First-principles data

macedonite (PbTiO3), +1% uniaxial strain parallel to [001]
functional: LDA
computed smallest direct gap: 2.275 eV